First-principles data

VSe2 [P-3m1], no spin by MS-PBEl (remark: doubtful: it includes the strain energy of another functional's geometry) => energy relative to the ferromagnetically initialized configuration 102.0 meV per V atom
rhombohedral In3 O6 V1 [No. 146], spin-unpolarized by mBEEF (remark: doubtful: it includes the strain energy of another functional's geometry) => energy relative to the ferromagnetically initialized configuration 1477 meV per V atom
monoclinic Pt1 Se6 V2 [No. 12], spin-unpolarized by OFR2 (remark: doubtful: it includes the strain energy of another functional's geometry) => energy relative to the ferromagnetically initialized configuration 111.1 meV per V atom
monoclinic S1 Se1 V1 [No. 8], spin-unpolarized by MS0 (remark: doubtful: it includes the strain energy of another functional's geometry) => energy relative to the ferromagnetically initialized configuration 181.3 meV per V atom
CsVSe2 [C2/c], spins alternating (110) planes by r²SCAN (remark: doubtful: it includes the strain energy of another functional's geometry) => energy relative to the ferromagnetically initialized configuration -4.32 meV per V atom
orthorhombic Mg1 O4 V2 [No. 63], spin-unpolarized by BEEF-vdW (remark: doubtful: it includes the strain energy of another functional's geometry) => energy relative to the ferromagnetically initialized configuration 216.2 meV per V atom
cubic Br6 K2 V1 [No. 225], collinear AFM, moments changing sign from one (111) plane to the next by vdW-DF-cx (remark: doubtful: it includes the strain energy of another functional's geometry) => energy relative to the ferromagnetically initialized configuration 19.74 meV per V atom
rhombohedral Mg1 O3 V1 [No. 148], collinear AFM, moments changing sign from one (10-10) plane to the next by PBEsol+SOC (remark: doubtful: it includes the strain energy of another functional's geometry) => energy relative to the ferromagnetically initialized configuration 47.75 meV per V atom